First-principles data

| Crystal | Method | Remark | Reaction enthalpy at 298 K [kJ/mol] | Reaction entropy at 298 K and 1 bar [J/(mol K)] |
|---|---|---|---|---|
| gas-phase reaction Ag(OEt) → AgH + MeCHO | PBE0-D3(BJ) | not checked against measurements | 26.6 | 139 |